Simulation summary

Ir(111), with a quarter layer of O in fcc hollows (2×2), C atom (bonded to H and 2 C, and to Ir of the surface; C-C 1.42 to 1.47 Å, C-surface Ir 2.30 Å; one of 2 alike) of intact adsorbed benzene, coverage 0.98 per nm²
functional: RPBE ΔSCF on r2SCAN+rVV10 geometries
remark: its lab check passed, but had no case like this; a bond of the surface opens
binding energy Eb of the carbon 1s level with respect to the Fermi energy after calibration to one experimental line: 284.30 eV

gaseous bis(acetylacetonato)palladium (Pd(acac)2), C atom (bonded to O and 2 C; one of 4 alike), isolated molecule
functional: HSE06 ΔSCF on r2SCAN+rVV10 geometries
remark: its lab check passed, but lacked some of these elements
C 1s XPS binding energy on the vacuum scale with single-line experimental calibration: 292.31 eV
C 1s BE shift from C with 4 bonded H neighbors in CH4 vapor: 1.47 eV

clean a-InGaZnO4 slab, C atom (bonded to H, 2 C and Co; one of 5 alike) of intact adsorbed CoCp(CO)2, adsorbed at an areal density of 0.86/nm²
functional: PBEsol ΔSCF on r2SCAN+rVV10 geometries
remark: its lab check passed, but had no case like this; one small patch, and a learned potential made the glass; a bond of the surface opens
C 1s binding energy (referenced to the vacuum level of the adsorbate-free surface, calibrated to one measured line): 290.85 eV

clean TiN(100), C atom (bonded to 2 H, O and C) of intact adsorbed BuOH, adsorbed at an areal density of 0.86/nm²
functional: PBEsol ΔSCF on r2SCAN+rVV10 geometries
remark: its lab check passed, but had no case like this; the hole is probably overscreened in this small cell
binding energy Eb of the carbon 1s level with respect to the Fermi energy after calibration to one experimental line: 287.76 eV

TaN(100) (cubic, clean, distorted), C atom (in CHO2; bonded to H and 2 O) of reacted HCOOH (split into CHO2 (on Ta) and H (on N)), adsorbed at an areal density of 0.65/nm²
functional: r2SCAN ΔSCF on r2SCAN+rVV10 geometries
remark: its lab check passed, but had no case like this; the thin slab distorts; the surface is metastable, as it has a lower form; the slab is probably too thin, so it may be 0.4 eV off; other products may be lower
binding energy Eb of the carbon 1s level with respect to the Fermi energy after calibration to one experimental line: 287.56 eV

gaseous methylgallium (GaMe), C atom (bonded to 3 H and Ga), single molecule in vacuum
functional: r2SCAN ΔSCF on r2SCAN+rVV10 geometries
remark: its lab check passed, but lacked some of these elements
C 1s XPS binding energy on the vacuum scale with single-line experimental calibration: 289.28 eV
C 1s BE shift from C with 4 bonded H neighbors in CH4 vapor: -1.56 eV
C 1s CLS in the initial-state approximation, relative to C bonded to 4 H in an isolated CH4 molecule: -0.43 eV
screening term in ΔEB(C 1s) relative to C bound to 4 H in CH4(g): -1.13 eV

α-cristobalite SiO2(101) surface with 4.9 single silanol groups per nm², C atom (in C4H11OSi; bonded to 3 H and C) of the adsorbed product of the step O-H* + SiMe3(OEt) → O-SiMe2(OEt)* + CH4, adsorbed at an areal density of 0.61/nm²
functional: HSE06 ΔSCF on r2SCAN+rVV10 geometries
remark: its lab check passed, but had no case like this; the product may have lower forms
C 1s binding energy (referenced to the vacuum level of the adsorbate-free surface, calibrated to one measured line): 290.74 eV

OH-terminated bixbyite Y2O3(111) with a bridging OH density of 3.1 nm⁻², C atom (in C6H6N; bonded to H and 2 C; C-C 1.39 to 1.40 Å) of the adsorbed product of the step OH* + aniline → NHPh* + H2O, adsorbed at an areal density of 0.52/nm²
functional: HSE06 ΔSCF on r2SCAN+rVV10 geometries
remark: its lab check passed, but had no case like this; the product may have lower forms
C 1s binding energy (referenced to the vacuum level of the adsorbate-free surface, calibrated to one measured line): 288.41 eV

amorphous HfO2 with 6.7 OH per nm², C atom (bonded to 3 H and C) of intact adsorbed HexSH, coverage 0.84 per nm²
functional: r2SCAN ΔSCF on r2SCAN+rVV10 geometries
remark: its lab check passed, but had no case like this; one small patch, and a learned potential made the glass
C 1s binding energy (referenced to the vacuum level of the adsorbate-free surface, calibrated to one measured line): 289.10 eV

gaseous (3-dimethylaminopropyl)dimethylindium (InMe2(dmp)), C atom (bonded to 2 H and 2 C), single molecule in vacuum
functional: r2SCAN ΔSCF on r2SCAN+rVV10 geometries
remark: its lab check passed, but lacked some of these elements
C 1s XPS binding energy on the vacuum scale with single-line experimental calibration: 290.36 eV
C 1s BE shift from C with 4 bonded H neighbors in CH4 vapor: -0.48 eV
C 1s CLS in the initial-state approximation, relative to C bonded to 4 H in an isolated CH4 molecule: 0.58 eV
screening term in ΔEB(C 1s) relative to C bound to 4 H in CH4(g): -1.06 eV

adsorbate-free Cu(111), C atom (in CO; bonded to O, and to 3 Cu of the surface) of reacted COS (split into CO (on Cu) and S (on Cu)), adsorbed at an areal density of 1.14/nm²
functional: r2SCAN ΔSCF on r2SCAN+rVV10 geometries
remark: its lab check passed, but had no case like this; other products may be lower
binding energy Eb of the carbon 1s level with respect to the Fermi energy after calibration to one experimental line: 285.67 eV

bare Pnma-NiSi(010) (shortest cell edge along b), C atom (in C10H10Ru; bonded to H and 2 C, and to Si of the surface) of reacted RuCp2 (rearranged), adsorbed at an areal density of 0.89/nm²
functional: r2SCAN ΔSCF on r2SCAN+rVV10 geometries
remark: its lab check passed, but had no case like this; the thin slab distorts; the surface is metastable, as it has a lower form; other products may be lower
binding energy Eb of the carbon 1s level with respect to the Fermi energy after calibration to one experimental line: 284.46 eV

amorphous Al2O3 surface at a coverage of 7.2 OH per nm², C atom (bonded to 2 H, O and C) of intact adsorbed EtOH, adsorbed at an areal density of 0.90/nm²
functional: PBEsol ΔSCF on r2SCAN+rVV10 geometries
remark: one small patch, and a learned potential made the glass; the surface is metastable, as it has a lower form
C 1s binding energy (referenced to the vacuum level of the adsorbate-free surface, calibrated to one measured line): 292.55 eV

adsorbate-free Ru(0001), C atom (in C5H5Co; bonded to H, 2 C and Co; one of 5 alike) of the adsorbed product of the step Co(C5H5)(CO)* → Co(C5H5)* + CO* (earlier: CoCp(CO)2 dissociates at its bond to CO), adsorbed at an areal density of 0.99/nm²
functional: r2SCAN ΔSCF on r2SCAN+rVV10 geometries
remark: its lab check passed, but had no case like this; not fully relaxed in its magnetic state; may be in another magnetic state; the product may have lower forms
binding energy Eb of the carbon 1s level with respect to the Fermi energy after calibration to one experimental line: 284.08 eV

NH2- and H-passivated Si(100)-2×1 (one of each per dimer, NH2 lining one side of the row and H the other), C atom (in C9H24HfN3; bonded to 3 H and N; one of 3 alike) of the adsorbed product of the step N-H* + Hf(NEtMe)4 → N-Hf(NEtMe)3* + HNEtMe, adsorbed at an areal density of 0.85/nm²
functional: PBEsol ΔSCF on r2SCAN+rVV10 geometries
remark: its lab check passed, but had no case like this; the product may have lower forms
C 1s binding energy (referenced to the vacuum level of the adsorbate-free surface, calibrated to one measured line): 289.62 eV

β-Si3N4 (0001) facet functionalized with NH2 at 6.0/nm² and NH at 6.0/nm², C atom (in C2H5Zn; bonded to 3 H and C) of the adsorbed product of the step N-H* + ZnEt2 → N-ZnEt* + C2H6, adsorbed at an areal density of 0.67/nm²
functional: HSE06 ΔSCF on r2SCAN+rVV10 geometries
remark: its lab check passed, but had no case like this; the product may have lower forms
C 1s binding energy (referenced to the vacuum level of the adsorbate-free surface, calibrated to one measured line): 288.75 eV

clean MgO(100), C atom (bonded to H and 2 C; one of 5 alike) of intact adsorbed aniline, adsorbed at an areal density of 0.71/nm²
functional: r2SCAN ΔSCF on r2SCAN+rVV10 geometries
C 1s binding energy (referenced to the vacuum level of the adsorbate-free surface, calibrated to one measured line): 289.61 eV

p(2×1)-O/Mo(110) (0.5 ML, threefold hollow), C atom (bonded to 2 H and 2 C) of intact adsorbed EtCOOH, adsorbed at an areal density of 0.89/nm²
functional: RPBE ΔSCF on r2SCAN+rVV10 geometries
remark: its lab check passed, but had no case like this
binding energy Eb of the carbon 1s level with respect to the Fermi energy after calibration to one experimental line: 285.82 eV

(001)-oriented anatase TiO2 after surface hydroxylation (4.7 × 10¹⁴ terminal OH groups/cm²), C atom (in C2H5Zn; bonded to 2 H, C and Zn) of the adsorbed product of the step O-H* + ZnEt2 → O-ZnEt* + C2H6, adsorbed at an areal density of 0.78/nm²
functional: HSE06 ΔSCF on r2SCAN+rVV10 geometries
remark: its lab check passed, but had no case like this; the real surface's full reconstruction is left out; the product may have lower forms
C 1s binding energy (referenced to the vacuum level of the adsorbate-free surface, calibrated to one measured line): 288.87 eV

H:Si0.5Ge0.5(100)-(2×1) with both atoms of every dimer singly H-terminated, C atom (in C2H5; bonded to 3 H and C) of reacted ZnEt2 (split into C2H5Zn (on Ge) and C2H5 (on Si)), adsorbed at an areal density of 0.82/nm²
functional: HSE06 ΔSCF on r2SCAN+rVV10 geometries
remark: its lab check passed, but had no case like this; one random arrangement of the alloy; other products may be lower
C 1s binding energy (referenced to the vacuum level of the adsorbate-free surface, calibrated to one measured line): 289.73 eV

gaseous triethylamine (NEt3), C atom (bonded to 3 H and C; one of 3 alike), isolated molecule
functional: RPBE ΔSCF on r2SCAN+rVV10 geometries
C 1s XPS binding energy on the vacuum scale with single-line experimental calibration: 290.33 eV
C 1s BE shift from C with 4 bonded H neighbors in CH4 vapor: -0.51 eV

adsorbate-free Rh(111), C atom (bonded to 2 H and O, and to Rh of the surface) of intact adsorbed HCHO, adsorbed at an areal density of 1.01/nm²
functional: RPBE ΔSCF on r2SCAN+rVV10 geometries
binding energy Eb of the carbon 1s level with respect to the Fermi energy after calibration to one experimental line: 284.39 eV

gaseous diethylamine (HNEt2), C atom (bonded to 2 H, N and C; one of 2 alike), single molecule in vacuum
functional: RPBE ΔSCF on r2SCAN+rVV10 geometries
C 1s XPS binding energy on the vacuum scale with single-line experimental calibration: 291.18 eV
C 1s BE shift from C with 4 bonded H neighbors in CH4 vapor: 0.34 eV

clean AlN(10-10), C atom (bonded to H and 2 C; C-C 1.39 Å) of intact adsorbed pyridine, adsorbed at an areal density of 1.08/nm²
functional: HSE06 ΔSCF on r2SCAN+rVV10 geometries
remark: its lab check passed, but had no case like this; less sure, as electrons probably drifted into a level that the hole pulls down
C 1s binding energy (referenced to the vacuum level of the adsorbate-free surface, calibrated to one measured line): 291.11 eV